{"compound": "film of MgCu2-type ScNi2(111) on high-temperature barium germanate (001)", "method": "r2SCAN+rVV10", "remark": "this method failed a lab check: work of separation", "work of separation [J/m²]": 1.06}
{"compound": "film of cubic cadmium selenide (110) on orthorhombic gadolinium aluminate (100), fit 2", "method": "r2SCAN+rVV10", "work of separation [J/m²]": 0.579, "shortest distance across [Å]": 2.20, "interface dipole [eV]": 0.509}
{"compound": "I-42d MgSiAs2(110) on I-42d CuGaSe2(110)", "method": "r2SCAN+rVV10", "work of separation [J/m²]": 0.648, "shortest distance across [Å]": 2.24, "interface dipole [eV]": -0.223}
{"compound": "fcc copper(110) contact to cubic gallium nitride (110)", "method": "r2SCAN+rVV10 with HSE06 band edges", "remark": "this method failed a lab check: a barrier's change between two metals on one substrate", "electron barrier [eV]": 1.08, "hole barrier [eV]": 1.92, "experimental value": "Cu on GaN: Schottky barrier for electrons 1.35 eV (film, 5e+17 carriers per cm³, 298 K, sputtered Cu, corrected for ideality factor 1.2, I-V)"}